Calculated properties

Calculations on LiTaO3 (P4/mbm) with DFT-r2SCAN yield a cohesive energy E_c including the spin-orbit interaction of 6.36 eV atom⁻¹.

Calculations on Na2PtH8 (C2/m) with DFT-r2SCAN yield a cohesive energy E_c including the spin-orbit interaction of 2.67 eV atom⁻¹.

With DFT-r2SCAN, we obtain for CaSc2HfS6 (R3) a cohesive energy E_c including the spin-orbit interaction of 5.45 eV atom⁻¹.

With DFT-r2SCAN, we obtain for K5OsO6 (C2/m) a cohesive energy E_c including the spin-orbit interaction of 3.97 eV atom⁻¹.

Calculations on TaIrCuAl (F-43m) with DFT-r2SCAN yield a cohesive energy E_c including the spin-orbit interaction of 5.90 eV atom⁻¹.

With DFT-r2SCAN, we obtain for MgHfO3 (Cmcm) a cohesive energy E_c including the spin-orbit interaction of 6.52 eV atom⁻¹.

With DFT-r2SCAN, we obtain for CuCrHfS4 (P2/m) a cohesive energy E_c including the spin-orbit interaction of 4.75 eV atom⁻¹.

With DFT-r2SCAN, we obtain for Lu3TaO7 (P-1) a cohesive energy E_c including the spin-orbit interaction of 7.29 eV atom⁻¹.

Calculations on HfTiFe2Ir2Al2 (P-4m2) with DFT-r2SCAN yield a cohesive energy E_c including the spin-orbit interaction of 5.72 eV atom⁻¹.

Calculations on MnCr2HfS6 (R3) with DFT-r2SCAN yield a cohesive energy E_c including the spin-orbit interaction of 4.60 eV atom⁻¹.

With r2SCAN+rVV10, we obtain for C16H13NO6W (P-1) a cohesive energy E_c including the spin-orbit interaction of 5.18 eV atom⁻¹.

With r2SCAN+rVV10, we obtain for Ta2VS6 (Cm) a cohesive energy E_c including the spin-orbit interaction of 5.50 eV atom⁻¹.

Calculations on RbNaPtF6 (P312) with DFT-r2SCAN yield a cohesive energy E_c including the spin-orbit interaction of 3.70 eV atom⁻¹.

Calculations on 2H-LiTaS2 (P63/mmc) with DFT-r2SCAN yield a cohesive energy E_c including the spin-orbit interaction of 5.18 eV atom⁻¹.

Calculations on K2Os(OH)6 (P-1) with DFT-r2SCAN yield a cohesive energy E_c including the spin-orbit interaction of 3.95 eV atom⁻¹.

With r2SCAN+rVV10, we obtain for Rb2OsO2Cl4 (I4/mmm) a cohesive energy E_c including the spin-orbit interaction of 3.85 eV atom⁻¹.

Calculations on K3Ta(O2)4 (I-42m) with DFT-r2SCAN yield a cohesive energy E_c including the spin-orbit interaction of 4.30 eV atom⁻¹.

With DFT-r2SCAN, we obtain for K7Ta(SO4)6 (R-3) a cohesive energy E_c including the spin-orbit interaction of 4.60 eV atom⁻¹.